DFT (r2SCAN) predicts that the platinum interstitial in Si2CN4 (No. 41) has a shortest Pt–N bond length, q = +2 of 2.07 Å, a shortest Pt–C bond length, q = 0 of 2.04 Å, a shortest Pt–C bond length, q = -2 of 2.02 Å and a shortest Pt–C bond length, q = -3 of 2.00 Å. optB88-vdW//rev-vdW-DF2 gives the elementary step Ru(acac)3* → Ru(CH3C(O)CHC(CH2)O)(acac)2* + H* on Ru(10-15) with 4.1 CH3 nm⁻² preadsorbed (1.69 nm² cell, acac: acetylacetonate) (remark: the same calculation in rev-vdW-DF2 missed its lab check on clean surfaces' barriers) a barrier height from the adsorbed reactant to the transition state of 0.95 eV and a ΔE_a,app (covered − clean), with gas-phase reference states of 2.68 eV. DD-PBE0 on HSE06 geometries gives Ni on La's site in hexagonal La2O3 (P-3m1) (charge -2, spin 1/2, about C1 symmetry, nucleus: O with 4 La at 2.32 to 2.69 Å, 3.36 Å from the atom with the most spin) a ¹⁷O A_iso of -3.14 MHz, an anisotropic part b of the ¹⁷O hyperfine interaction (A∥ = a_iso + 2b) of -1.72 MHz, a ¹⁷O NQCC of -1.41 MHz and a site spin magnetisation (Voronoi-cell integration) of 0.011 electrons. r²SCAN+rVV10 predicts that the reaction Ga-O + H2S → Ga-SH + H-O of one molecule with one Ga-O bond in a-Ga2O3 (at one 1.88 Å bond picked as typical, with the attacked Ga bonded to 4 O, and the leaving O to 3 Ga at angles of 123° and 136° to the bond, in the product) (remark: a learned potential made the glass; other bonds change too; the molecule falls apart with no barrier) has a distance of the departing oxygen atom from the attacked gallium atom of 3.62 Å, a d(Ga–S) between the attacked atom and the S from the molecule of 2.32 Å, a S(molecule)–H(transferred) distance of 3.12 Å and a distance between the leaving O and the transferred H of 0.98 Å.